DFT results

Bi₆CoO₁₂ (space group P1̄) / r2SCAN meta-GGA / ρ_calc: 8.83 g cm⁻³ / formation energy with respect to competing phases: 95 meV/atom / cohesive energy Ec: 3.88 eV atom⁻¹
RbInTe₂ (space group I4/mcm) / AMSET without the carriers' screening of phonons (r2SCAN's bands fitted to HSE06's, with spin-orbit coupling) / μe (AMSET, 900 K): 20 cm²/(V s) / maximum n-type power factor at 900 K (AMSET): 9.2 μW/(cm K²) / S (AMSET, ne = 10¹⁹ cm⁻³, T = 900 K): -363 μV/K / maximum n-type thermoelectric figure of merit at 900 K for an assumed κL: 0.57 / AMSET electron mobility along the second-best axis at 900 K: 17 cm²/(V s) / 1/τ_POP (electrons, pure crystal, 900 K): 228.1 per ps
TaNb₄Sb₂ (space group I4/mmm) / r2SCAN+rVV10 / ωp,a: 5.16 eV / plasma frequency for light polarized along b: 5.16 eV / c-axis plasma energy ħω_p: 2.96 eV / maximum directional plasma frequency ωp,max: 5.16 eV
CuHg₂AlS₄ (space group I4̄2m) / HSE06 hybrid DFT / calculated direct band gap: 1.41 eV
CuZn₂GaTe₄ (space group I4̄2m) / r2SCAN+rVV10 / lowest zone-centre optical mode frequency: 56 cm⁻¹ / wavenumber of the highest vibrational mode at the Brillouin zone center with TO–LO splitting: 216 cm⁻¹ / inverse effective dielectric constant (1/ε∞ − 1/ε_0): 0.0197
Ru₄Al₃B₂ (space group P4/mmm) / r2SCAN meta-GGA / shear modulus G: 123 GPa / Young's modulus E: 316 GPa
Y2O2Se (space group P-3m1) / r2SCAN with independent particles and HSE06's gap, at 589 nm / birefringence at 589 nm (if below the direct band gap): 0.038 / sub-direct-gap refractive index n(589 nm): 2.31
Sc₃Hf₂Sb₃ (space group P6₃/mcm) / r2SCAN+rVV10 / calculated band gap Eg: 0.00 eV